Calculated properties

crystal  symmetry  system  functional  remark  volume [Å^3/atom]
CuAgWS₄  I222, #23  -  vdW-DF3-opt1  -  21.9
ordered Zr₀.₅Ti₀.₅CoCuIn  P4̄m2, #115  biaxial ε_∥ = -1.6%, (110) plane  PET-MAD-S 1.6 (machine-learned potential)  -  14.9
LiCa2AlO4  I-42m  -  MACE-MPA-0 (machine-learned potential)  doubtful: it relaxed to a cell whose proportions differ from the given one's by over 8%  14.6
TaGaB  P2₁/m, #11  -  SG4  -  12.4